DFT results

monoclinic CuCsF₅ (space group C2/m, monoclinic) (lattice fixed to that of CsAgF₅) was studied in PBEsol (remark: doubtful), where its DOS within ~0.2 eV of E_F equals 0.636 states/eV per atom.

Within HSE06, tetragonal GeHf₂SiSb₂ (space group P-4m2, tetragonal) (lattice fixed to that of GeNb₂SiSb₂) is found to have a DOS within ~0.2 eV of E_F of 0.257 states/eV per atom.

Within AM05, hexagonal Rh₅Mo (space group P-62m, hexagonal) (lattice fixed to that of MoPd₅) is found to have a DOS within ~0.2 eV of E_F of 1.242 states/eV per atom.

Within HISS+SOC, monoclinic La₄PAsSb₂ (space group P2/m, monoclinic) (+1% axial strain in the [001] direction) is found to have a DOS within ~0.2 eV of E_F of 0.051 states/eV per atom, an energy difference ΔE with respect to the unstrained lattice of 0.897 meV per atom and a stress along the uniaxial loading direction (positive for tension) of 0.904 GPa.

Within HSE06, AlB2-type scandium diboride is found to have a DOS within ~0.2 eV of E_F of 0.220 states/eV per atom and a ⟨v_F⟩ of 7.421 10⁵ m/s.

Within r2SCAN+SOC, MgLaAuGe2 (space group I-4m2) is found to have a DOS within ~0.2 eV of E_F of 0.449 states/eV per atom.

tetragonal Al₄BaGe₂Si (space group P4/mmm, tetragonal) was studied in HSE06, where its DOS within ~0.2 eV of E_F equals 0.345 states/eV per atom.

Within HSE06, Mn2GaB6 (space group R-3m) is found to have a DOS within ~0.2 eV of E_F of 0.171 states/eV per atom, a near-E_F spin polarization of 14.17 % and a maximum local spin moment of 4.069 μ_B.

orthorhombic Al₂W (space group Cmcm, orthorhombic) (at a pressure of 1.5 GPa) was studied in MN12-L, where its DOS within ~0.2 eV of E_F equals 0.239 states/eV per atom.

Within PBEsol, rhombohedral VB₂ (vanadium diboride) (space group R-3m, rhombohedral) (+0.8% axial strain in the [0001] direction) is found to have a DOS within ~0.2 eV of E_F of 0.195 states/eV per atom, an energy difference ΔE with respect to the unstrained lattice of 1.004 meV per atom and a stress along the uniaxial loading direction (positive for tension) of 4.670 GPa.

Within WC, cubic Pt₃Ta (space group Pm-3m, cubic) is found to have a DOS within ~0.2 eV of E_F of 1.274 states/eV per atom and a ⟨v_F⟩ of 2.546 10⁵ m/s.

Within HSE06, orthorhombic PtRhTi (space group Imm2, orthorhombic) is found to have a DOS within ~0.2 eV of E_F of 0.587 states/eV per atom and a ⟨v_F⟩ of 4.325 10⁵ m/s.

Within TM, tetragonal PdPtAl₂ (space group P4/mmm, tetragonal) is found to have a DOS within ~0.2 eV of E_F of 0.335 states/eV per atom and a ⟨v_F⟩ of 9.179 10⁵ m/s.

rock-salt cadmium(II) oxide was studied in PBEsol, where its DOS within ~0.2 eV of E_F equals 0.249 states/eV per atom and its ⟨v_F⟩ equals 2.298 10⁵ m/s.

Within rev-vdW-DF2, orthorhombic NiCo₃Rh₂Ti₂ (space group Fmmm, orthorhombic) (+1.2% axial strain in the [001] direction) is found to have a DOS within ~0.2 eV of E_F of 1.149 states/eV per atom.

monoclinic PbO₂ (lead(IV) oxide) (space group C2/m, monoclinic) (+1% axial strain in the [010] direction) was studied in rev-vdW-DF2, where its DOS within ~0.2 eV of E_F equals 0.139 states/eV per atom.